Simulation summary

With HSE06 hybrid DFT, we obtain for In-site Au (AuIn) in c-In2O3 (charge +1, spin 1/2, on the In site with 6 O at a mean 2.18 Å, about Ci symmetry, nucleus: In with 6 O at 2.12 to 2.28 Å, 3.38 Å from the atom with the most spin, mean of 2 alike) (remark: this charge is never the stable one) a CQ(¹¹⁵In) of 180 MHz, a quadrupole asymmetry parameter of 0.56, an atomic spin population (Voronoi partitioning) of -0.002 electrons, a Ns↑ − Ns↓ in the atom's PAW sphere of -0.002 electrons and a site-projected net spin of p character (PAW sphere) of -0.001 electrons. With DD-PBE0 on HSE06 geometries, we obtain for the O vacancy (VO) in InGaZnO4 (space group P2/m, monoclinic) (Ga and Zn ordered in rows, charge +1, spin 1/2, on the O site with 3 In and 1 Zn at a mean 2.12 Å, about Cs symmetry, nucleus: In with 6 O at 2.15 to 2.21 Å, 5.81 Å from the atom with the most spin) (remark: this charge is never the stable one) a CQ(¹¹⁵In) of 152 MHz and an atomic spin population (Voronoi partitioning) of 0.002 electrons.